r2SCAN on HSE06 geometries gives an interstitial Co atom in alpha-Al2O3 [R-3c] (charge +1, spin 1, about S6 symmetry, nucleus: Al with 6 O at 1.83 to 2.03 Å, 2.81 Å from the atom with the most spin, mean of 6 alike) (remark: the isotropic part lacks core polarization) a ²⁷Al isotropic hyperfine coupling constant of -0.80 MHz and a ²⁷Al dipolar hyperfine coupling b (A∥ = a_iso + 2b) of 0.84 MHz.

DD-PBE0 on HSE06 geometries predicts that a defect pair of Zr replacing Al and Hf replacing Al in AlN (charge +1, spin 1/2, about C1 symmetry, nucleus: Al with 4 N at 1.86 to 1.90 Å, 3.15 Å from the atom with the most spin) (remark: the isotropic part lacks core polarization) has a ²⁷Al isotropic hyperfine coupling constant of 12.8 MHz and a ²⁷Al dipolar hyperfine coupling b (A∥ = a_iso + 2b) of 0.78 MHz.